First-principles data

## cubic Al1 Ga1 O1 Sc6 (F-43m, No. 216)
SevenNet-0 (machine-learned potential) results
G_H: 31.76 GPa
VRH Young's modulus: 86.94 GPa
maximum phonon frequency at Γ (simulation cell): 344.7 1/cm
ΔH_mix relative to Sc6Ga2O (Fm-3m) and Sc6Al2O (Fm-3m): -2.012 meV per atom
Poisson's ratio ν_H in the Hill approximation: 0.368
longitudinal sound velocity v_l (polycrystalline): 6.331 km/s

## tetragonal C1 Ge2 (100) (I-4m2, No. 119), d_slab = 3.5 Å
DFT (r2SCAN) results
work function: 4.7 eV

## cubic K2 Nb1 O6 Sn1 (Fm-3m, No. 225)
mBEEF results
D(E) averaged from about 0.4 eV below to about 0.4 eV above E_F: 0.506 states/eV per atom

## tetragonal Br1 Cs2 N3 (P4/mbm, No. 127), neutral Cs-site vacancy, supercell size: 24 atoms
DFT (r2SCAN) results
M_tot per cell: 1 μB
largest local magnetic moment (spin contribution): 0.066 μB

## δ-Pd2Al3 (P-3m1), (11-20) surface, 6.3 Å film
optPBE-vdW results
calculated E_gap: 0.0 eV

## TiSi2-type RuAl2
WC results
remark: doubtful: it includes the strain energy of another functional's geometry
formation enthalpy: -0.7 eV per atom

## BaInP (Pnma), Se substituting for P, 1 in 8
DFT (PBEsol) results
substitutional energy: -0.7 eV

## tetragonal Cu4 Mo1 Pt5 (P4/mmm, No. 123)
DFT (PBEsol) results
remark: without LO-TO splitting
top zone-centre optical mode: 244 1/cm

## NaHF2 (Pnnm), (001) surface, 6.9 Å film
DFT (r2SCAN) results
γ_surf: 0.4 J m⁻²

## Zr3NO (R-3), (0001) surface, 20.8 Å film
DFT (r2SCAN) results
mean nearest-neighbour (NN) spacing: 2.213 angstrom
extent of the slab's atomic coordinates along the surface normal: 20.13 angstrom
minimum atomic pair distance r_min: 2.079 angstrom

## rhombohedral Cl2 F12 K1 Rb1 (R-3, No. 148)
DFT (PBEsol) results
calculated E_gap: 3.4 eV

## tetragonal Br2 Cr1 (001) (P4_2/mnm, No. 136), d_slab = 5.6 Å
SevenNet-0 (machine-learned potential) results
γ_surf: 0.4 J m⁻²

## orthorhombic Cs2 S2 Zn1 (Ibam, No. 72), neutral He interstitial, supercell size: 30 atoms
mBEEF results
calculated largest spacing between adjacent energy levels near the Fermi level: 3.594 eV
calculated energy gap between occupied and unoccupied states: 3.594 eV

## monoclinic Hg2 S3 Se1 Zn2 (Pm, No. 6)
GW (G₀W₀@r²SCAN) results
calculated largest spacing between adjacent energy levels near the Fermi level: 1.039 eV
calculated energy gap between occupied and unoccupied states: 1.039 eV

## RbUO3 (Pm-3m)
Hartree-Fock results
remark: doubtful
calculated largest spacing between adjacent energy levels near the Fermi level: 13.76 eV

## ilmenite-type NiTiO3
DFT (r2SCAN) results
formation enthalpy: -2.5 eV per atom
observed: formation enthalpy -287.35 kcal/mol (298 K)